Computed values

rVV10 predicts that PdSSe (P2_1/c, monoclinic) (+1% axial strain in the [001] direction) has an energy difference ΔE with respect to the unstrained lattice of 0.140 meV per atom and a uniaxial stress (tension positive) of 0.164 GPa.
vdW-DF2 gives a sheet of SSeSn (ΔL/L_0 = +1.5% along the in-plane direction orthogonal to a shortest lattice vector, other dimensions clamped) an energy difference ΔE with respect to the unstrained lattice of 1.629 meV per atom and an in-plane uniaxial stress (+ tensile, − compressive) of 0.740 N/m.